{"formula": "cubic ZnS", "case": "under uniaxial strain of +1.5% in the [111] direction, other dimensions fixed", "xc": "HSE06@PBE", "calculated band gap [eV]": 3.3, "experiment": "unstrained ZnS (zincblende, F-43m): band gap = 3.54 eV (300 K, direct)"}
{"formula": "TaSeS", "case": "atomically thin sheet", "xc": "r2SCAN+SOC", "calculated band gap [eV]": 0.0}
{"formula": "BaTiO3", "sg": "Amm2", "case": "+1% axial strain in the [010] direction", "xc": "LDA", "calculated band gap [eV]": 2.3, "experiment": "unstrained BaTiO3 (P4mm): band gap = 3.25 eV"}
{"formula": "GaBP2", "sg": "R3m", "case": "+2% isotropic strain within the (0001) plane", "xc": "WC", "calculated band gap [eV]": 0.6}